DFT results

formula, space group, system, functional, remark, "local moment on the Cl atom (charge -2, in its PAW sphere) [μB]"
ZrSiO4, I41/amd, interstitial Cl, r²SCAN, the spin is unsure; a lower state may be missing, -0.04